Calculated properties

Within r2SCAN meta-GGA, Nd$_3$Ni$_7$B$_2$ (0001) (space group P6$_3$/mmc) (remark: on (0001), nearest to Ni) is found to have a r2SCAN dissociative adsorption energy of CH$_4$ (adjacent fragments) of -0.84 eV.

Within r2SCAN meta-GGA, the (001) surface of La3Ir2Cu (space group Pnma) (remark: on (001), C next to La, H to Ir) is found to have a r2SCAN dissociative adsorption energy of CH$_4$ (adjacent fragments) of -0.13 eV.

Mg$_{14}$Rh$_6$IrCu$_{21}$ (111) (space group P1) was studied in r2SCAN meta-GGA (remark: on the IrCu20 side of (111), C next to Ir, H to Cu and Ir), where its r2SCAN dissociative adsorption energy of CH$_4$ (adjacent fragments) equals -0.08 eV.

Zn$_2$TiON$_2$ (010) (space group Cmc2$_1$) was studied in r2SCAN meta-GGA (remark: on (010), C next to Ti, H to O), where its r2SCAN dissociative adsorption energy of CH$_4$ (adjacent fragments) equals -0.23 eV.

The (110) surface of CaHf31C16N16 (space group Cm) was studied in r2SCAN meta-GGA (remark: on the CaHf7C3N5 side of (110), C next to Hf, H to C), where its r2SCAN dissociative adsorption energy of CH$_4$ (adjacent fragments) equals 0.14 eV.

Within r2SCAN meta-GGA, the (11-216) surface of SrO (space group P63/mmc) (remark: on (1 1 −2 16), C next to Sr, H to O) is found to have a r2SCAN dissociative adsorption energy of CH$_4$ (adjacent fragments) of -0.12 eV.

Within r2SCAN meta-GGA, Ca$_3$Ni$_3$Bi$_4$ (110) (space group I$\bar{4}$3d) (remark: on (110), C next to Ni, H to Ca and Ni) is found to have a r2SCAN dissociative adsorption energy of CH$_4$ (adjacent fragments) of 0.50 eV.

Sc$_2$Nb$_3$Al$_2$Si$_2$ (101) (space group Pnma) was studied in r2SCAN meta-GGA (remark: on (101), C next to Nb and Sc, H to Al and Nb), where its r2SCAN dissociative adsorption energy of CH$_4$ (adjacent fragments) equals -0.63 eV.

Within r2SCAN meta-GGA, palladium(II) selenide (110) (space group P4$_2$/mmc) (remark: on (110), nearest to Pd) is found to have a r2SCAN dissociative adsorption energy of CH$_4$ (adjacent fragments) of 1.24 eV.

YPdIn$_2$ (010) (space group Cmcm) was studied in r2SCAN meta-GGA (remark: on (010), nearest to In and Y), where its r2SCAN dissociative adsorption energy of CH$_4$ (adjacent fragments) equals 0.59 eV.

Within r2SCAN meta-GGA, the (01-15) surface of BaAc2O4 (space group R-3m) (remark: on (01−15), C next to Ac and Ba, H to O) is found to have a r2SCAN dissociative adsorption energy of CH$_4$ (adjacent fragments) of 0.40 eV.

Within r2SCAN meta-GGA, Co$_{18}$Ni$_{14}$IrCu$_8$Au$_2$ (0001) (space group R$\bar{3}$m) (remark: on the IrAu2 side of (0001), C next to Ir, H to Au and Ir) is found to have a r2SCAN dissociative adsorption energy of CH$_4$ (adjacent fragments) of 0.33 eV.

Within r2SCAN meta-GGA, CeNiIn$_2$ (021) (space group Cmcm) (remark: on (021), C next to In, H to Ce and In) is found to have a r2SCAN dissociative adsorption energy of CH$_4$ (adjacent fragments) of 0.35 eV.

Ba$_8$SnO$_6$ (100) (space group Amm2) was studied in r2SCAN meta-GGA (remark: on the Ba3SnO2 side of (100), C next to Ba, H to O), where its r2SCAN dissociative adsorption energy of CH$_4$ (adjacent fragments) equals 0.36 eV.

In$_2$AsP (110) (space group I$\bar{4}$2d) was studied in r2SCAN meta-GGA (remark: on (110), nearest to In and P), where its r2SCAN dissociative adsorption energy of CH$_4$ (adjacent fragments) equals 0.28 eV.

Within r2SCAN meta-GGA, MgTiVO$_4$ (001) (space group P4$_1$22) (remark: on (001), C next to V, H to Mg) is found to have a r2SCAN dissociative adsorption energy of CH$_4$ (adjacent fragments) of -0.15 eV.